Computed values

hybrid DFT (HSE06) predicts that monoclinic AgCu2Ba3O6 (C2/m, #12) has a formation energy of -1.5 eV per atom.

DFT (PBEsol) predicts that YInO3 (P63cm) has a formation energy of -2.6 eV per atom.

DFT (PBEsol) gives orthorhombic W3Ta2Hf (Amm2, #38) a formation energy of 0.0 eV per atom.

DFT-LDA gives trigonal IrBaGeO6 (P312, #149) (remark: not the ground state; doubtful) a formation energy of -2.0 eV per atom.

r2SCAN+rVV10 gives WMoSe4 (R3m) a formation energy of -0.7 eV per atom.

DFT (PBEsol) gives tetragonal ZnCdMg2S4 (P-4m2, #115) a formation energy of -1.1 eV per atom.

r2SCAN+SOC predicts that La2PdSn3 (Cm) has a formation energy of -0.8 eV per atom.

DFT (PBEsol) predicts that orthorhombic MoHfC (Fmmm, #69) has a formation energy of -0.1 eV per atom.

DFT (PBEsol) gives AgAl3P2Se2 (P-4m2) a formation energy of -0.6 eV per atom.

DFT (r2SCAN) gives orthorhombic Ba4SeS2Te (Pmmm, #47) a formation energy of -2.3 eV per atom.

vdW-DF2 predicts that trigonal Ga2PtRh3 (P-3m1, #164) (remark: doubtful: it includes the strain energy of another functional's geometry) has a formation energy of -0.2 eV per atom.

SevenNet-0 (machine-learned potential) predicts that trigonal SrBaSi8O18 (P312, #149) has a formation energy of -2.9 eV per atom.

rSCAN gives rhombohedral AlBiO3 (R3c, #161) a formation energy of -2.4 eV per atom.

hybrid DFT (HSE06) gives β-Mg2P2O7 (C2/m) a formation energy of -2.7 eV per atom.

hybrid DFT (HSE06) gives tetragonal Zn2BaGeSi (I4mm, #107) a formation energy of -0.4 eV per atom.

r2SCAN+SOC predicts that InAlPSb (P3m1) (remark: doubtful: it includes the strain energy of another functional's geometry) has a formation energy of -0.3 eV per atom.